First-principles data

Task: estimate the r2SCAN+rVV10 result for a surface Ni atom (bonded to 4 Si, and to C of the adsorbate; 0.3 Å above the adsorbate-free surface's top heavy atom; one of 2 alike) beside intact adsorbed dicobalt hexacarbonyl tert-butylacetylene on pristine NiSi(010) in the Pnma setting with b as the smallest lattice parameter (θ = 0.44 nm⁻²) (remark: the thin slab distorts; the surface is metastable, as it has a lower form; partly dissociated, with a bond stretched by over 18%; a bond of the surface opens).
Answer: minimum bond distance r_min(Ni–Si) 2.34 Å, maximum Ni–Si bond length 2.43 Å and bond length between surface Ni and adsorbate C 1.98 Å